First-principles data

r2SCAN gives Ga₂PtLa₂ in C2/m a formation energy of -0.9 eV/atom.
r2SCAN predicts that YMgB4 in Pbam has a formation energy of -0.5 eV/atom.
r2SCAN gives ZnPtZr₄ in I422 a width of hyperbolic range of 0.00 eV and a mean interband ε2 from 800 to 2500 nm of 59.
r2SCAN predicts that LaPd8Pt4 in I4/mmm has a resistivity times mean free path along worst axis of 15.5 ×10⁻¹⁶ Ω m².